Simulation summary

Hf3Nb2Sc (space group P-62m), at the lattice parameters of ScHf3Zr2 by HSE06 → calculated bandgap energy 0.0 eV
CuZr2 (space group C2/m), at a pressure of 2.5 GPa by HSE06 → calculated bandgap energy 0.0 eV [observed: CuZr2 (I4/mmm) at ambient pressure: band gap = 0 eV (a metal, no gap)]
BrF2Rb (space group R-3m), (0001) plane strained biaxially by -1.5% by LDA (VWN) → calculated bandgap energy 2.7 eV
CdCsP (space group P4/nmm) by BLYP → calculated bandgap energy 0.4 eV
AuNb6Rh (space group Pm-3) by HSE03 → calculated bandgap energy 0.0 eV
Cu2In2TiZn2Zr (space group P-4m2) by HSE06 → calculated bandgap energy 0.0 eV
HgS2Te2Zn3 (space group P3m1) by r²SCAN+SOC → calculated bandgap energy 0.0 eV
W2Mo2Si7Ge (space group I4mm) by r²SCAN+rVV10 → calculated bandgap energy 0.0 eV
CdMgO5Zn3 (space group R3m) by GW (G0W0@PBE) → calculated bandgap energy 1.4 eV
Cu3In2O6Sc (space group C2/m) by r²SCAN+rVV10 → calculated bandgap energy 1.4 eV
TiHfNiAu (space group P4mm) by PBEsol+DMFT → calculated bandgap energy 0.0 eV
CdHfO3 (space group R-3), +1.6% biaxial strain in the (10-10) plane by HSE06 → calculated bandgap energy 4.4 eV
Al3Sr2 (space group Fdd2) by vdW-DF3-opt2 → calculated bandgap energy 0.0 eV
SiVZr (space group P4/nmm), at the lattice parameters of NbVSi by SCAN → calculated bandgap energy 0.0 eV
ordered Al0.75In0.25Se (space group Pm-3m), +0.8% [110] uniaxial strain by r2SCAN → calculated bandgap energy 0.0 eV
Pd5Sn (space group C2) by HSE06 → calculated bandgap energy 0.0 eV
Al2SSe3Tl2 (space group P3m1) by evGW0@r²SCAN → calculated bandgap energy 0.4 eV
CaMn2Sb2 (space group P21/m), on the lattice of CaMn2Bi2 by HSE06 (remark: doubtful: it relaxed to a cell whose proportions differ from the given one's by over 8%) → calculated bandgap energy 0.0 eV
BNbTe (space group R-3m) by rVV10 → calculated bandgap energy 0.0 eV
AuO2Sc (space group R-3m), (0001) plane strained biaxially by +3% by rev-vdW-DF2 → calculated bandgap energy 2.0 eV
GaPO2S2 (space group P1) by PBEsol → calculated bandgap energy 2.9 eV
Y3Zn2 (space group Cmmm) by r²SCAN+SOC → calculated bandgap energy 0.0 eV
As2AuBa2Li (space group P-6m2) by HSE06 → calculated bandgap energy 0.0 eV
InTa3 (space group P4/mmm), +2.4% [001] uniaxial strain by HSE12s → calculated bandgap energy 0.0 eV
Ti2SiGeO8 (space group I-4m2), on the lattice of Hf2SiGeO8 by HISS → calculated bandgap energy 4.6 eV
coesite (silica) (space group C2/c), (010) plane strained biaxially by -1% by B3LYP → calculated bandgap energy 8.1 eV [observed: unstrained SiO2 (amorphous, fused silica): band gap = 9.0 eV (298 K)]
Ga4Sb2SnTe (space group I-42m), at a pressure of 2 GPa by r²SCAN+rVV10+SOC → calculated bandgap energy 0.5 eV
PtRh2Al4 (space group Cmmm) by rev-vdW-DF2 → calculated bandgap energy 0.0 eV
MgSiN2 (space group I-42d), on the lattice of CdSiN2 by LDA → calculated bandgap energy 3.3 eV [observed: unstrained MgSiN2 (Pna21): band gap = 5.6 eV (X-ray emission and absorption)]
NbNi3Pt6Sc2 (space group C2/m) by LDA → calculated bandgap energy 0.0 eV
As2Cs3Cu2Rb (space group Pm) by DSH → calculated bandgap energy 2.1 eV
Au3HfPdSc (space group Imm2) by r2SCAN → calculated bandgap energy 0.0 eV